Computed values

splitting of surface-bound SiICH3 into surface-bound SiCH3 and one iodine adatom on the silicon/titanium-terminated (131) face of C54 TiSi2 (a-axis shortest, c-axis longest) by r2SCAN+rVV10//rev-vdW-DF2 (remark: the same calculation in rev-vdW-DF2 missed its lab check) → forward barrier Ea,fwd, referenced to the adsorbed reactant 0.06 eV
reaction Mo(PF3)* → Mo* + PF3* on Si-terminated hexagonal MoSi2(10-11) by r2SCAN+rVV10//rev-vdW-DF2 (remark: the same calculation in rev-vdW-DF2 missed its lab check; only an estimate, as no saddle converged) → forward barrier Ea,fwd, referenced to the adsorbed reactant 1.33 eV
the reaction CH3OH* → CH3O* + H* on Sc/Si-terminated ScSi(010) (axes c < a < b) by rev-vdW-DF2 (remark: this method missed its lab check) → forward barrier Ea,fwd, referenced to the adsorbed reactant 0.40 eV, transition-state energy relative to the gas-phase reactant -0.56 eV
the reaction CH2* → CH* + H* on Si-terminated HfSi(210) (axes b < c < a) by r2SCAN+rVV10//rev-vdW-DF2 (remark: the same calculation in rev-vdW-DF2 missed its lab check) → forward barrier Ea,fwd, referenced to the adsorbed reactant 1.06 eV
reaction Mo(CH2CHCH2)Cp(CO)2* → MoCp(CO)2* + CH2CHCH2* on Mo(321) by r2SCAN+rVV10//rev-vdW-DF2 (remark: the same calculation in rev-vdW-DF2 missed its lab check; an adsorbate's ring lies on the surface, and has nearly left its metal; DFT didn't follow the whole path) → forward barrier Ea,fwd, referenced to the adsorbed reactant 0.64 eV
elementary step CoF* → Co* + F* on Co/Si-terminated CoSi2(110) by r2SCAN+rVV10//rev-vdW-DF2 (remark: the same calculation in rev-vdW-DF2 missed its lab check) → forward barrier Ea,fwd, referenced to the adsorbed reactant 0.82 eV
the reaction Al(CH3)2(Cp)* → Al(CH3)2* + (Cp)* on Al-terminated D023-ZrAl3(110) by r2SCAN+rVV10//rev-vdW-DF2 (remark: the same calculation in rev-vdW-DF2 missed its lab check; the barrier may be far too high, as the path may not begin at the reactant's lowest pose) → forward barrier Ea,fwd, referenced to the adsorbed reactant 0.48 eV, transition-state energy relative to the gas-phase reactant -1.11 eV
the reaction SiH2Cl2* → SiHCl2* + H* on Si-terminated tetragonal WSi2(112) precovered with 18.5 W per nm², 1.24 nm² cell by RPBE//rev-vdW-DF2 (remark: the surface itself rearranges; an adsorbed state may be short-lived; it may split as it lands; the layer is metastable; only an estimate, as no saddle converged; a reactant or product has no intact minimum; further bonds break past the saddle) → forward barrier Ea,fwd, referenced to the adsorbed reactant 0.09 eV
reaction Rh(EtCp)(chd)* → Rh(cyclo[C(CHCH3)CHCHCHCH])(chd)* + H* on Rh(211) precovered with 11.2 H per nm², 1.78 nm² cell, chd: 1,3-cyclohexadiene by r2SCAN+rVV10//rev-vdW-DF2 (remark: the same calculation in rev-vdW-DF2 missed its lab check on clean surfaces' barriers; the slab's lower magnetic state isn't used) → forward barrier Ea,fwd, referenced to the adsorbed reactant 0.50 eV, transition-state energy relative to the gas-phase reactant -3.07 eV
the reaction Al(acac)(CH3)* → Al(CH3)* + acac* on Al/Cu-terminated η2-CuAl(001) (axes b < c < a), acac: acetylacetonate by RPBE//rev-vdW-DF2 → forward barrier Ea,fwd, referenced to the adsorbed reactant 1.30 eV
reaction Ru(CH2CHCHCH2)(PhEt)* → Ru(CH2CHCCH2)(PhEt)* + H* on Ru(10-15) precovered with 1.2 PhEt per nm², 1.69 nm² cell, PhEt: ethylbenzene by RPBE//rev-vdW-DF2 (remark: an adsorbate's ring lies on the surface, and has nearly left its metal) → forward barrier Ea,fwd, referenced to the adsorbed reactant 0.63 eV
surface decomposition of SiBr2N(CH3)2* to SiBrN(CH3)2* + Br* on the Si termination of Mo5Si3(110) by optB88-vdW//rev-vdW-DF2 (remark: the same calculation in rev-vdW-DF2 missed its lab check) → forward barrier Ea,fwd, referenced to the adsorbed reactant 0.31 eV
surface decomposition of CH2CCHC(CH2)O* to CH2C(O)CHCCH* + H* on the Al termination of NiAl(100) by rev-vdW-DF2 (remark: this method missed its lab check) → forward barrier Ea,fwd, referenced to the adsorbed reactant 0.63 eV
reaction Ir(cod)(Cp)* → Ir(Cp)* + cod* on Ir(111) precovered with 7.4 O per nm², 1.61 nm² cell, cod: 1,5-cyclooctadiene by r2SCAN+rVV10//rev-vdW-DF2 (remark: the same calculation in rev-vdW-DF2 missed its lab check on clean surfaces' barriers; DFT didn't follow the whole path) → forward barrier Ea,fwd, referenced to the adsorbed reactant 1.57 eV
the reaction CF3C(O)CC(CF3)O* → CF2C(O)CC(CF3)O* + F* on Al/Cu-terminated θ-CuAl2(101) by optB88-vdW//rev-vdW-DF2 (remark: the same calculation in rev-vdW-DF2 missed its lab check) → forward barrier Ea,fwd, referenced to the adsorbed reactant 0.20 eV
reaction SiI4* → SiI3* + I* on Si-terminated ZrSi2(021) (axes c < a < b) by r2SCAN+rVV10//rev-vdW-DF2 (remark: the same calculation in rev-vdW-DF2 missed its lab check; it probably has a faster way to split) → forward barrier Ea,fwd, referenced to the adsorbed reactant 0.18 eV, transition-state energy relative to the gas-phase reactant -1.33 eV